DFT results

TiNbSe4 (space group P2/m), -2% isotropic strain within the (001) plane
functional: r²SCAN+D3(BJ)
DOS within ~0.2 eV of E_F: 0.444 states/eV per atom
energy relative to the unstrained structure: 8.223 meV/atom
average in-plane stress (tensile positive): -3.195 GPa

PdInAgCu (space group P4mm), fixed PdAuAgCu cell
functional: PBEsol
DOS within ~0.2 eV of E_F: 0.361 states/eV per atom
ħω_p (directional average): 7.151 eV
basal-plane Drude plasma energy ħω_p: 7.257 eV
ω_p ∥ c: 6.935 eV
orientationally averaged ρλ figure of merit: 8.978 10⁻¹⁶ Ω m²
basal-plane ρλ: 8.493 10⁻¹⁶ Ω m²